{"formula": "RuNb2TaN4", "sg": "#156", "xc": "PBEsol", "lowest Γ-point phonon frequency excluding acoustic modes (imaginary reported as negative) [cm^-1]": -184.0}
{"formula": "Ir2Mo5Ta", "sg": "#115", "xc": "MACE-MPA-0 (machine-learned potential)", "lowest Γ-point phonon frequency excluding acoustic modes (imaginary reported as negative) [cm^-1]": 49.85}
{"formula": "Ga2In2PSb3", "sg": "#156", "xc": "HSE06", "lowest Γ-point phonon frequency excluding acoustic modes (imaginary reported as negative) [cm^-1]": 32.84}
{"formula": "Ag2Au2CaBa", "sg": "#164", "xc": "SevenNet-l3i5 (machine-learned potential)", "lowest Γ-point phonon frequency excluding acoustic modes (imaginary reported as negative) [cm^-1]": 40.10}